With r2SCAN+D3(BJ), we obtain for a 2D sheet of Cd₃Br₄Cl₂ in P-1, #2 (1 ML) a cleavage energy of 0.19 J/m².
With DFT (PBEsol), we obtain for a Mg-on-Au substitution (next to 2 Ag, 6 Au and 4 Pd) in PdAu₂Ag in P2/m, #10 (6.25% Mg doping) a lattice constant a of 4.845 Å, a lattice constant b of 2.885 Å, a lattice constant c of 4.865 Å, a mean distance from the doped site to its 12 nearest neighbours of 2.825 Å and a change in volume per atom of -0.132 %.
With PET-OMat-S (machine-learned potential), we obtain for WMoGe₂Si₂ in C2/m, #12 a volume of 14.5 Å³ per atom.
With DFT (PBE), we obtain for a (001)-oriented film of Cr (film thickness ~10 Å) (remark: doubtful) a density of states within about 0.2 eV of the Fermi level of 1.307 states/eV per atom.